Computed values

crystal; space group; case; method; remark; result
4H-silicon carbide; P6_3mc, hexagonal; Ru interstitial (Ru_i), net spin 0 μB at charge +2 and 1 μB at charge +1; HSE06; "the carrier changes its orbital on the way; from an extrapolated curve; such barriers missed their lab check, and real ones can be far lower"; classical thermal barrier for electron capture from the 1D configuration-coordinate model, starting charge state +2 0.56 eV
RuCp2 adsorbed on a free monolayer of MoSe2; -; coverage 0.66 per nm², intact; r2SCAN+rVV10; not checked against measurements; E_slab+ads − E_slab − E_ads,free -0.47 eV
CdI2-type hafnium disulfide; -; Cd substituting for Hf (Cd_Hf), with the pure elements as reservoirs; HSE06; "not converged with the cell's size; a hybrid suits this metal reservoir poorly; not checked against measurements"; defect formation energy of the -1 charge state for EF at the valence band edge 6.98 eV
α-cristobalite SiO2(101) with 4.9 single silanols per nm²; -; "band of the Si-O stretch of OH bonded to Si (mixed with the bend of OH bonded to Si; motion of the slab's own bonds; the lower in wavenumber of 2 such; 2 modes per cell) at the reacting site after the step O-Hf(C5H5)(OH)2* + H2O → O-Hf(OH)3* + CpH (earlier: HfCp(NMe2)3 binds at O-H and loses NMe2 as HNMe2, then H2O replaces the grafted group's NMe2 with OH, releasing HNMe2 (twice)), 1.6 nm² cell"; r2SCAN+rVV10; "such values missed their lab check in r2SCAN+rVV10; the product may have lower forms"; "intensity-weighted band center in the harmonic approximation 912 1/cm; harmonic frequency with H replaced by D 899 1/cm"
corundum (alumina); -; Ga–Hf complex (Ga_Al–Hf_Al), charge 0, spin 1/2, about C3 symmetry, nucleus: Al with 6 O at 1.80 to 2.00 Å, 3.79 Å from the atom with the most spin, mean of 3 alike; HSE06; this charge is never the stable one; "quadrupole coupling constant CQ(²⁷Al) -5.01 MHz; nuclear quadrupole coupling asymmetry η 0.84; Voronoi spin population of the atom 0.003 electrons; atomic s spin population ρs (PAW sphere) 0.001 electrons; spin-up minus spin-down p occupation in the atom's PAW sphere 0.001 electrons; d contribution to the site's PAW-sphere spin magnetisation 0.001 electrons"
GaSb:Sc (F-43m, N_Sc = 5.5×10²⁰ cm⁻³, 3.12% of Ga sites); -; periodic array of neutral dopants, at the undoped r2SCAN+rVV10 lattice, site symmetry -43m; r2SCAN; not checked against measurements; "mean nearest-neighbour distance of scandium 2.790 Å; displacement Δr of Sc relative to the host lattice site 0.00 Å; average bond length of the replaced host atom before doping 2.643 Å"
reaction Hf(N(CH3)2)3(Cp)* → Hf(cyclo[CCHCHCHCH])(N(CH3)2)3* + H* on Hf/N-terminated HfN(100); -; -; rev-vdW-DF2; "this method puts whole depositions too far uphill; an adsorbate's ring lies on the surface, and has nearly left its metal"; energy of reaction with all species adsorbed separately -1.26 eV
NiSi2/Ga0.67Sc0.33N/NiSi2 stack in short circuit ((0001)-oriented wurtzite film, Si-terminated (111) electrodes); -; 8 cation planes thick, ordered alloy with zigzag chains of the rarer cation, fluorite-type NiSi2 strained to fit the film, abrupt single-domain model; LDA on r2SCAN+rVV10 geometries; the same calculation in HSE06 missed its lab check; "Schottky barrier for electrons ΦBn (P away from the contact) 1.53 eV; electron SBH at the interface on the head side of the polarization vector 1.45 eV; p-type SBH (polarization away from the interface) 1.55 eV; φBp at the interface where P points from the film into the electrode 1.63 eV"
Rh(110) slab with a single Sc-for-Rh substitution at 4.0 Å depth; -; -; RPBE on rescaled rev-vdW-DF2 geometries; "the same calculation in rev-vdW-DF2 missed its lab check on pure metals; reference state: run without spin, though it may be magnetic"; solute segregation energy (zero at the corresponding site 5.2 Å deep, negative where this site is more stable) -0.12 eV
Al(N(CH3)2)2(CH3) adsorbed on the aluminum-terminated (110) face of Al3Ti; -; -; rev-vdW-DF2; this method missed its lab check on binding energies; adsorption Gibbs free energy ΔG_ads(T, p) at T = 400 °C and p = 10 Pa, harmonic approximation -0.34 eV
substitutional Sn on an Ga site near the amorphous Al2O3/amorphous InGa3Zn2O8 interface; -; 4.3 Å into the amorphous InGa3Zn2O8 from interface 1, at a site bonded to 4 O; r2SCAN; "one site in one model; shallow levels aren't counted; includes a wider rearrangement of the stack"; stable charge state q for any EF in the a-InGa3Zn2O8 gap 1 e
nickel monosilicide; Pnma, orthorhombic; pair formed by an off-center O_Ni substitutional defect and an interstitial H atom, MnP type structure, 96-site supercell, 2.32 Å apart, sharing no host neighbours, H beside 1 Ni and 1 Si, O beside 3 Si; r2SCAN; -; off-centre shift of oxygen relative to its lattice site 1.13 Å
amorphous In-Ga-Zn oxide (In:Ga:Zn = 2:3:1); -; O atom (bonded to 1 In, 1 Ga and 1 Zn at 1.82 to 2.10 Å), defect-free, quenched sample 5; r2SCAN; "such values missed their lab check; a learned potential made the glass"; "¹⁷O C_Q 4.22 MHz; asymmetry parameter of the nuclear quadrupole interaction 0.43"
a 5-atom Fe cluster on a free monolayer of MoS2, with one top S in 16 missing; -; lowest form found, unreacted with the surface; r2SCAN+rVV10; this method missed its lab check; "per-atom energy with the bulk metal as zero 1.44 eV; binding energy per atom relative to free atoms (positive = bound) 3.44 eV"
orthorhombic antipolar Hf0.5Zr0.5O2 (space group No. 61, Pbca) containing yttrium on 9.38% and vanadium on 9.38% of its cation sites; -; stress-free, one quasi-random Hf13Zr13Y3V3O64 cell; PBEsol; not checked against measurements; "shortest pseudocubic lattice parameter 4.997 Å; median of the three pseudocubic lattice parameters 5.061 Å; longest cell edge in the pseudocubic setting 5.224 Å"
amorphous SiO2 capped with amorphous Al2O3; -; "O atom (bonded to 1 H at 1.01 Å and 2 Al at 1.75 to 1.85 Å; bonded to the added H; 2.3 Å into the amorphous Al2O3 from the interface) at an O vacancy with added 2 H (charge +4; 2.0 Å into the amorphous Al2O3 from the interface) in a stack"; r2SCAN ΔSCF on HSE06 geometries; "atoms' shifts narrowly missed their lab check; one small model of the interface; includes a wider rearrangement of the stack; an unsure alignment; atoms move off their sites; the passivant doesn't stay bonded at the defect"; ΔEB(O 1s) referenced to the average line position inside the a-Al2O3 layer without the defect 3.41 eV
HfO2/SiO2 on Si(001); -; "Si atom (bonded to 4 O at 1.60 to 1.63 Å; bonded to the added O; 1.7 Å into the amorphous SiO2 from the SiO2/HfO2 interface nearest the channel's upper face) at interstitial O (charge -2; 3.1 Å into the amorphous SiO2 from the SiO2/HfO2 interface nearest the channel's upper face) in a stack"; HSE06; "one small model of the interface; includes a wider rearrangement of the stack; atoms move off their sites"; ground-state IAO charge of Si 1.78 e
TiSi2O6 (amorphous); -; reaction Si-O + H2O → Si-OH + H-O of one molecule with one Si-O bond, at one 1.64 Å bond picked for a low product, with the attacked Si bonded to 4 O, and the leaving O to 1 Si and 1 Ti at an angle of 140° to the bond; rev-vdW-DF2 on r2SCAN+rVV10 geometries; "the same calculation in r2SCAN+rVV10 missed its lab check on reaction energies; a learned potential made the glass; the search is unsure in glasses with a metal"; reaction energy relative to the gas-phase molecule and the pristine glass (negative = exothermic) -0.91 eV
γ-InSe:Cl (R3m) with 3.12% of Se replaced by Cl (5.3 × 10^20 cm^-3); -; bulk layered crystal, periodic array of neutral dopants, site beside 3 In (in its layer's upper half, along z), at the undoped r2SCAN+rVV10 lattice, no spin-orbit coupling; HSE06 on r2SCAN+rVV10 geometries; not checked against measurements; "free-electron density normalized to the dopant density (n/N_dop) 1; theoretical undoped host band gap 1.118 eV"
gaseous HfCl3(NSi2H6); -; name: trichloro(disilylamido)hafnium; CCSD(T)//ωB97X-D3(BJ); not checked against measurements; "IP_vert 10.42 eV; ionization energy (adiabatic) 9.63 eV; vertical first electron affinity 0.12 eV; electron affinity (adiabatic) 0.98 eV; anion vertical electron detachment energy (VEDE) 2.21 eV"
Ta2O5 (amorphous); -; reaction Ta-O + CH3OH → Ta-OCH3 + H-O of one molecule with one Ta-O bond, at one 2.11 Å bond picked as typical, with the attacked Ta bonded to 6 O, and the leaving O to 3 Ta at angles of 104° and 127° to the bond; rev-vdW-DF2 on r2SCAN+rVV10 geometries; "barely checked against measurements; a learned potential made the glass; other bonds change too; probably about 0.2 eV too low, to judge by coupled cluster on molecules; the search is unsure in glasses with a metal; the attacked bond doesn't fully break"; barrier height from the molecule's lowest-energy configuration adjacent to the bond 0.69 eV
amorphous In-Ga-Zn-O (In:Ga:Zn = 2:1:2); -; "O atom (neighbours Ga at 1.88 Å (which has 4 O), In at 2.06 Å (4 O), In at 2.23 Å (6 O); 1.68 Å from the defect) at an O vacancy (charge +2; the missing O was bonded to 1 In, 1 Ga and 1 Zn; nearest metals Ga at 1.9 Å, Zn at 2.0 Å, In at 2.6 Å, Ga at 3.3 Å and Ga at 3.3 Å)"; r2SCAN; "not checked against measurements; a learned potential made the glass; includes a lasting rearrangement of the glass; without the cell's charged background, about 0.2 eV higher per unit of positive charge; with the core hole its sign may differ"; "O 1s binding energy shift without final-state effects, relative to the O average in the defect-free film 0.20 eV; initial-state ΔBE(O 1s) vs. the same atom without the defect 0.84 eV"
wurtzite GaN with Be on 16.7% of the cation sites and Ti on 16.7% of the cation sites; -; stress-free, one quasi-random Ga32Be8Ti8N48 cell, uniform polarization reversal through the layered hexagonal structure; PBEsol; "the same calculation in r2SCAN+rVV10 missed its lab check; real films switch at far lower fields"; "homogeneous-switching coercive field from the path's steepest slope, forward 23.6 MV/cm; intrinsic switching field from the maximum slope of the energy path, backward 24.0 MV/cm"
amorphous In-Ga-Zn oxide (In:Ga:Zn = 1:1:2); -; "Zn atom (bonded to 4 O; 2.70 Å from the defect) at interstitial H (charge +1; as a hydroxyl; nearest metals Ga at 2.5 Å, In at 2.7 Å, Zn at 2.7 Å, Zn at 2.7 Å and Zn at 2.9 Å)"; LAK on r2SCAN geometries; "such values missed their lab check; a learned potential made the glass"; C_Q(⁶⁷Zn) 29.7 MHz
the aqueous cleavage of the Si-O bond of Si(OH)2F-OH by HF with HCl; -; 3 further explicit waters, etchant at 1 mol/L, its parts already together, associative path; ωB97M-V/SMD//B3LYP-D4; this method missed its lab check; "ΔE‡_elec(gas) contribution to ΔG‡ (25 °C) -54.2 kJ mol⁻¹; continuum solvation contribution to the Gibbs energy of activation at 25 °C 26.3 kJ mol⁻¹; contribution of the zero-point energy change to the free energy of activation at 25 °C 16.8 kJ mol⁻¹; thermal enthalpy contribution to the Gibbs free energy of activation at 25 °C -2.6 kJ mol⁻¹; entropic contribution (−TΔS‡) to the Gibbs free energy of activation at 25 °C 57.5 kJ mol⁻¹"
corundum-type gallium oxide; -; Cu substituting for Ga (Cu_Ga), neutral, 2 unpaired electrons, 1e20 defects/cm³, 300 K, relaxation-time approximation; PBEsol (partly with r2SCAN force constants) + T-matrix and Boltzmann transport; "the same calculation in r2SCAN missed its lab check; leaves out scattering by the defect's spin or reorientation"; "frequency up to which the spectral thermal conductivity integrates to 50% of κ_lat 2.5 THz; phonon MFP at 50% thermal conductivity accumulation 67 nm"
gallium nitride; P6_3mc, hexagonal; N-site S at an a-type TED, Burgers vector 1/3⟨11-20⟩, line along [0001], glide plane (1-100), core structure: 8 ring, one defect per 10.4 Å of line; r2SCAN; -; "distance between S and its closest neighboring atom at the core, charge +1 2.28 Å; Löwdin Q(S), core site, charge state +1 -0.10 e; core-centre distance of the minimum-energy site, charge +1 2.3 Å; excess Voronoi volume, in the undecorated dislocation core, of the lowest-energy site for defect charge +1 10.5 %"
SiH3/m-HfO2(-111) (clean surface); -; coverage 0.76 per nm², intact; rev-vdW-DF2//r2SCAN+rVV10; not checked against measurements; E_slab+ads − E_slab − E_ads,free -1.39 eV
(2×1) O overlayer of 0.5 ML coverage on Mo(110), O in threefold hollows; -; recoil ejection of Mo from the surface, kick along the outward normal to the Mo atom, which has 10 Mo-Mo and 2 Mo-O bonds to the surface and lies 1.12 Å below the highest atom, 1.12 nm² cell at 0 K, one trajectory after a recoil of 11.75 eV; r2SCAN molecular dynamics; -; "E⊥(Mo) at t = 104.78 fs 2.09 eV; E⊥(Mo) at t = 131.78 fs 1.42 eV; E⊥(Mo) at t = 164.77 fs 0.92 eV; E⊥(Mo) at t = 203.77 fs 0.76 eV"
Pmc21 MgZnO2 doped with 1.3×10^21 cm^-3 Mo on Zn sites (6.25% substitution); -; ordered alloy, periodic array of neutral dopants, at the undoped r2SCAN lattice, site symmetry 1, no spin-orbit coupling; r2SCAN; "not checked against measurements; another form is close in energy, and other methods may prefer it; one dopant per cell can't show mixed charge states; dopant states pin the Fermi level, so the carrier count is an estimate"; free-electron density normalized to the dopant density (n/N_dop) 0.13
A-lanthanum oxide; -; Ni substituting for La (Ni_La), charge -2, spin 1/2, about C1 symmetry, nucleus: O with 4 La at 2.32 to 2.69 Å, 3.36 Å from the atom with the most spin; DD-PBE0 on HSE06 geometries; -; "isotropic part of the ¹⁷O hyperfine tensor -3.14 MHz; A_dip(¹⁷O) (A∥ = A_iso + 2A_dip) -1.72 MHz; eQV_zz/h at the ¹⁷O nucleus -1.41 MHz; Voronoi spin population of the atom 0.011 electrons"
HZO; P-1, triclinic; Ti interstitial (Ti_i), an ordered alloy; DD-RSH-CAM; -; shortest Ti–O bond length, q = -1 2.03 Å